DFT results

At the r2SCAN+rVV10 level, a C atom (in a molecule with no bond to the surface; bonded to H, N and 2 C; one of 2 alike) of intact adsorbed SiH3(NiPr2) on hydroxylated α-cristobalite SiO2(101) (single silanols, 4.9 OH/nm²) (θ = 0.61 nm⁻²) shows a d(C–H) of 1.10 Å, a d(C–N) of 1.49 Å, a shortest C–C bond of 1.52 Å, a longest C-C bond distance of 1.53 Å and a height along the surface normal, measured from the adsorbate-free slab's topmost heavy atom of 2.0 Å.